First-principles data

Calculations on Ti₃CN₂ in I4/mmm with GGA-PBEsol yield a cell volume per atom of 9.5 Å^3/atom.
With r²SCAN, we obtain for YLuRu₆C₄ in P6/mmm (ε_biax = +2.25% in the (0001) plane) a cell volume per atom of 12.8 Å^3/atom.
With DFT-LDA, we obtain for TiCu in P4/nmm (ε_biax = -3% in the (001) plane) a unit-cell edge length a of 2.951 Å, a lattice constant c of 6.018 Å, a crystallographic density Dx of 7.059 g cm⁻³, an avg. NN distance rNN of 2.511 Å, a shortest Cu–X distance (X in the first shell) of 2.454 Å and a longest center-to-vertex distance in the Cu coordination polyhedron of 2.787 Å. Experiment gives unstrained TiCu (amorphous) a density of 6.25 g/cm³. Experiment gives unstrained TiCu (γ, tetragonal, P4/nmm) a = 3.13, c = 5.91 Å (X-ray powder diffraction).
Calculations on HfZr₃S₈ in Cmmm with r²SCAN yield a cell volume per atom of 20.2 Å^3/atom.
With GGA-PBEsol, we obtain for HfZrCSe in R3m ((0001) in-plane biaxial strain of +2.4%, no out-of-plane cell relaxation) (remark: doubtful) an average band velocity magnitude at EF of 5.102 10⁵ m/s.
Calculations on Sn₂PbSi in R3m (at the lattice parameters of Sn₂GeSi) with rSCAN (remark: doubtful) yield a density of states within about 0.2 eV of the Fermi energy of 0.054 states/eV per atom.
Calculations on NaCrSe₂ in R3̄m (+1.5% [0001]/[11̄00] shear strain) with GGA-PBEsol (remark: without LO-TO splitting) yield an ω_max(Γ) of 265 cm⁻¹.
Calculations on Zr₃Sc in Pm3̄m with DFT-LDA yield an average band velocity magnitude at EF of 3.282 10⁵ m/s.
Calculations on MgZn₅O₆ in P3m1 with MACE-MPA-0 (machine-learned potential) yield a cell volume per atom of 12.4 Å^3/atom.
Calculations on MgZn₄Se₃Te₂ in R3m with GGA-PBEsol yield a conduction-band effective mass of 0.09 mₑ.
Calculations on Pb3GeSn2 in P3m1 (at 2 GPa) with PET-OMat-S (machine-learned potential) yield a cell volume per atom of 35.7 Å^3/atom.
With PET-OMat-S (machine-learned potential), we obtain for CoFeNi₆ in Fm3̄m an incompressibility of 169 GPa.